Simulation summary

SG4 predicts that ordered In₀.₂₅Ga₀.₅Al₀.₂₅P₀.₇₅Sb₀.₂₅ in Cm has an energy of mixing from In3AlP3Sb and Ga3AlP3Sb in the R3m structure of 12.15 meV/atom.